DFT results

We ran PET-OMat-S+D3(BJ) (machine-learned potential) on CsKSe (F-43m) and found that its formation enthalpy is -1.08 eV atom⁻¹.
We ran DFT-PBEsol on As1 La6 P3 Se2 (#5) (+2.4% biaxial strain in the (100) plane) and found that its N(E) within ~0.4 eV of EF is 0.351 states/eV per atom, its E_strain is 11.05 meV atom⁻¹ and its average in-plane stress (σxx + σyy)/2 (tensile > 0) is 2.659 GPa.
When NaErO2 (I41/amd) is calculated with DFT-r2SCAN, the highest spin magnetic moment among all atomic sites is 2.969 μB.
When Si1 V1 (#62) is calculated with DFT-PBEsol, the lowest zone-center optical phonon frequency (negative if imaginary) is 191.9 cm-1.